| crystal | symmetry | theory | elastic shear modulus [GPa] | elastic modulus (E) [GPa] |
|---|---|---|---|---|
| YZrSn | Pnma | r2SCAN | 44 | 112 |